According to DFT-r2SCAN, lanthanum gallium oxide (La3GaO6) [Cmc21, no. 36] (at 12 GPa) has a lowest Γ-point phonon frequency excluding acoustic modes (imaginary reported as negative) of 64.14 cm-1, a direction-averaged optical dielectric constant of 4.105 and a directionally averaged long-wavelength refractive index of 2.026.
According to DFT-r2SCAN, ordered Hg0.2Cd0.8Se [I-4, no. 82] has a lowest Γ-point phonon frequency excluding acoustic modes (imaginary reported as negative) of 33.74 cm-1.
At the DFT-PBEsol level, the Ba-Mg-In compound Ba2MgIn3 [Cm, no. 8] (at 1 GPa) shows a lowest Γ-point phonon frequency excluding acoustic modes (imaginary reported as negative) of 59.97 cm-1.
According to DFT-PBEsol, HgBe3S3Se [R3m, no. 160] (+2% axial strain along [11-20] at fixed cross-section) has a lowest Γ-point phonon frequency excluding acoustic modes (imaginary reported as negative) of 36.99 cm-1.
At the SOGGA level, ordered Ta0.5Nb0.5As0.5P0.5 [Pc, no. 7] ((010)-plane biaxial strain: +1.5%, cell clamped out of plane) shows a lowest Γ-point phonon frequency excluding acoustic modes (imaginary reported as negative) of 114.4 cm-1.
According to DFT-PBEsol, Ta2O5 [Pmmn] has a lowest Γ-point phonon frequency excluding acoustic modes (imaginary reported as negative) of 14.95 cm-1, an isotropic average of the lattice thermal conductivity tensor at room temperature of 13.00 W/m·K and an isotropic average of the lattice thermal conductivity tensor at room temperature in the absence of isotopic disorder of 13.01 W/m·K. In experiments on Ta2O5 (phase not stated), the thermal conductivity is 0.2 W/(m K) (thin film coating, photothermal displacement).
At the r2SCAN+rVV10 level, HgSbP [P3m1, no. 156] shows a lowest Γ-point phonon frequency excluding acoustic modes (imaginary reported as negative) of 16.52 cm-1.
According to DFT-PBEsol, Hf4Nb3 [I4/mmm] has a lowest Γ-point phonon frequency excluding acoustic modes (imaginary reported as negative) of 43.67 cm-1.
At the DFT-HSE06 level, TaNbCo3Ag [R3m] shows a lowest Γ-point phonon frequency excluding acoustic modes (imaginary reported as negative) of -54.53 cm-1.
According to WC, thallium rubidium mercury telluride (TlRbHgTe) [F-43m, no. 216] has a lowest Γ-point phonon frequency excluding acoustic modes (imaginary reported as negative) of 36.08 cm-1, an energy at which optical absorption first reaches 10 per micrometre of 1.457 eV, a reflectance R at λ = 589 nm of 46.37 %, a RI at 589 nm of 4.047, a 589 nm extinction coefficient of 2.171 and a RI at 193 nm of 0.881.
At the DFT-r2SCAN level, titanium gallium silicide (TiGaSi) [Cmcm, no. 63] (+0.8% strain applied along the [010] axis) shows a lowest Γ-point phonon frequency excluding acoustic modes (imaginary reported as negative) of 106.1 cm-1.
According to DFT-PBEsol, zinc lead oxide (Zn2PbO4) [Fd-3m, no. 227] (lattice parameters set to Ni2PbO4 values) has a lowest Γ-point phonon frequency excluding acoustic modes (imaginary reported as negative) of 95.14 cm-1.
At the DFT-r2SCAN level, copper aluminum gallium oxide (Cu3AlGa2O6) [C2/m, no. 12] shows a lowest Γ-point phonon frequency excluding acoustic modes (imaginary reported as negative) of 89.85 cm-1.
According to vdW-DF, rock-salt yttrium(III) nitride ((001)-plane biaxial strain: +1.5%) has a lowest Γ-point phonon frequency excluding acoustic modes (imaginary reported as negative) of 144.6 cm-1.
According to DFT-PBEsol, YScIn2N4 [R3m] has a lowest Γ-point phonon frequency excluding acoustic modes (imaginary reported as negative) of 88.48 cm-1, a direction-averaged optical dielectric constant of 10.00 and a directionally averaged long-wavelength refractive index of 3.162.
According to DFT-r2SCAN, the Rh-Pd-Zn-Al compound RhPdZnAl [P4mm, no. 99] has a lowest Γ-point phonon frequency excluding acoustic modes (imaginary reported as negative) of 124.0 cm-1.
According to HISS, the V-Cr compound VCr2 [Fd-3m, no. 227] has a lowest Γ-point phonon frequency excluding acoustic modes (imaginary reported as negative) of 205.6 cm-1.
At the DFT-PBEsol level, barium copper gallium sulfide (BaCu2GaS4) [I-42m, no. 121] shows a lowest Γ-point phonon frequency excluding acoustic modes (imaginary reported as negative) of 63.01 cm-1.
At the DFT-HSE06 level, the Ti-Al compound Ti5Al2 [C2/m, no. 12] (at 3 GPa) shows a lowest Γ-point phonon frequency excluding acoustic modes (imaginary reported as negative) of 165.8 cm-1.
According to DFT-r2SCAN, cesium sodium rhodium fluoride (Cs2NaRhF6) [Fm-3m, no. 225] ((001)-plane biaxial strain: +3%) has a lowest Γ-point phonon frequency excluding acoustic modes (imaginary reported as negative) of 70.85 cm-1, a direction-averaged optical dielectric constant of 2.437, a directionally averaged long-wavelength refractive index of 1.561 and a linear birefringence (e-ray index minus o-ray index) of -0.004.
According to DFT (LDA), the Fe-Ga-V compound Fe2GaV [Fm-3m, no. 225] has a lowest Γ-point phonon frequency excluding acoustic modes (imaginary reported as negative) of 218.4 cm-1.
According to DFT-HSE06, the Sc-Pt-Cu compound ScPtCu2 [P4/mmm, no. 123] (at 10 GPa) has a lowest Γ-point phonon frequency excluding acoustic modes (imaginary reported as negative) of 131.3 cm-1.
At the DFT-r2SCAN level, strontium pyroantimonate weberite ((001)-plane biaxial strain: -0.8%) shows a lowest Γ-point phonon frequency excluding acoustic modes (imaginary reported as negative) of 58.55 cm-1, a direction-averaged optical dielectric constant of 3.673 and a directionally averaged long-wavelength refractive index of 1.917.
At the DFT-r2SCAN level, ordered Ba0.8Sr0.2O [I4/m, no. 87] ([110], [001] shear strain component = +1.12%) shows a lowest Γ-point phonon frequency excluding acoustic modes (imaginary reported as negative) of 71.59 cm-1, a direction-averaged optical dielectric constant of 3.831 and a directionally averaged long-wavelength refractive index of 1.957.